Relaxed structures from a DFT study of the gas-phase protolysis Rh(Me-amd)(CO)2 + PH3 → Rh(PH2)(CO)2 + HMe-amd; HMe-amd: N,N'-dimethylacetamidine, Me-amd: N,N'-dimethylacetamidinate

They can include metastable forms and fragments. Learned potentials proposed many of the starting structures.

The products' complex (6 C, 12 H, 2 N, 2 O, 1 P and 1 Rh atoms, singlet), relaxed in ωB97X-D3(BJ):
24
pbc="F F F"
Rh -0.513 -0.956 -1.72
C 2.576 0.162 1.333
H 3.463 -0.249 0.833
H 2.846 1.153 1.727
H 2.317 -0.502 2.176
N 1.508 0.26 0.354
C 0.28 0.77 0.618
C 0.158 1.655 1.829
H 0.923 2.445 1.805
H 0.322 1.056 2.738
H -0.829 2.122 1.899
N -0.698 0.479 -0.175
C -2.031 1.04 0.018
H -2.66 0.738 -0.83
H -2.505 0.653 0.935
H -2.021 2.142 0.056
C -0.264 0.39 -3.066
O -0.084 1.181 -3.869
C -0.42 -2.406 -2.862
O -0.361 -3.312 -3.557
P -0.593 -2.502 0.064
H 1.497 -0.445 -0.376
H -1.032 -3.736 -0.482
H -1.879 -2.139 0.551
